Simulation summary

DFT-LDA predicts that silicon-doped Hf0.5Zr0.5O2, antipolar orthorhombic phase (Pbca), dopant concentration 6.25% of cation sites (in-plane lattice fixed to the polar phase's (001) plane at +1% biaxial strain, most stable orientation of this phase, one Hf15Zr15Si2O64 special quasirandom structure) (remark: not checked against measurements) has an E_rel (reference: monoclinic film) of 69.7 meV per formula unit.